Computed values

Calculations on ordered GeSe0.5S1.5 (space group No. 5) with r2SCAN+D3(BJ) (remark: doubtful: it includes the strain energy of another functional's geometry) yield an energy of mixing from GeSe2 and GeS2 in the I-42d structure of 3.612 meV/atom.
Calculations on GeSeS (space group I212121) with PW91 (remark: doubtful: it includes the strain energy of another functional's geometry) yield an energy of mixing from GeSe2 and GeS2 in the I-42d structure of 3.332 meV/atom.